With LDA, we obtain for the (110) facet of Sr2OTe in Cmcm, orthorhombic (12.2 Å thick film) an E_vac − E_CBM of 2.99 eV.